DFT results

* a-InGaZnO<sub>4</sub> (cooling rate 270 K/ps), O atom (bonded to 1 In, 1 Ga and 1 Zn; 3.81 Å from the defect) at an O vacancy (charge +2; the missing O was bonded to 2 In, 1 Ga and 1 Zn; nearest metals In at 2.3 Å, Zn at 2.5 Å, In at 3.0 Å, Ga at 3.3 Å and Ga at 3.4 Å): DFT (r2SCAN) (remark: not checked against measurements; a learned potential made the glass; includes a lasting rearrangement of the glass; without the cell's charged background, about 0.2 eV higher per unit of positive charge; with the core hole its sign may differ) initial-state O 1s core-level binding energy shift relative to the O average in the defect-free film -0.08 eV, initial-state ΔBE(O 1s) vs. the same atom without the defect -0.05 eV